Computed values

Compound	Symmetry	System	Theory	Maximum local spin moment [μ_B]
CoCrS2Br2	P21/m	nanosheet, 1 layer	r2SCAN+rVV10	3.021
FeIn2S4	I-42m	(101) surface, 4.9 Å film	HSE06	3.392